Calculated properties

At the DD-PBE0 on HSE06 geometries level, gallium on the nitrogen site in wurtzite GaN (space group P63mc) (charge +2, spin 1, about C3v symmetry, nucleus: N with 4 Ga at 1.91 to 1.96 Å, 3.28 Å from the atom with the most spin, mean of 6 alike) shows an a_iso(¹⁴N) of 7.19 MHz, a nitrogen-14 anisotropic hyperfine parameter (A∥ − a)/2 of 1.98 MHz, a ¹⁴N quadrupole coupling constant e²qQ/h of 0.51 MHz and a N↑ − N↓ in the atom's Voronoi cell of 0.076 electrons.
At the PBE0-D3(BJ) level, gaseous Cu(OtBu) shows a molecular dipole moment of 3.19 D, an orbital energy of the HOMO of -6.35 eV, a calculated HOMO/LUMO gap, ΔEH-L of 3.82 eV, a ZPE correction to the electronic energy of 327.0 kJ mol⁻¹, a standard molar entropy at 298 K of 364 J/(mol K) and an ω of the strongest IR band (harmonic) of 1220 cm-1.
At the LAK on r²SCAN geometries level, a Zn atom (bonded to 5 O at 1.93 to 2.27 Å) in amorphous InZnO_x (In/Zn = 1/1) (defect-free, melt-quenched sample 3) (remark: such values missed their lab check; a learned potential made the glass) shows a ⁶⁷Zn C_Q of -10.0 MHz.
At the LAK on r²SCAN geometries level, an O atom (bonded to 1 In, 1 Ga and 2 Zn at 1.85 to 2.35 Å) in amorphous InGaZnO4 (defect-free, quenched sample 3) (remark: such values missed their lab check; a learned potential made the glass) shows a ¹⁷O quadrupolar coupling constant C_Q of -2.68 MHz.